Computed values

With r²SCAN+D3(BJ), we obtain for CdI2-type ytterbium(II) iodide (remark: doubtful: two programs disagree under rVV10) a calculated lowest direct bandgap of 0.939 eV. With r²SCAN, we obtain for CsNaBr2 (P4/nmm) (biaxially strained by -1.5% in the (001) plane) a m_e* of 0.37 m0. Calculations on GaIn4P2As3 (R3m) with HSE06 yield a calculated E_gap of 0.69 eV. Calculations on VFe6Ni7 (P4/mmm) with PBEsol yield a magnetic moment per atom of 1.34 μB/atom.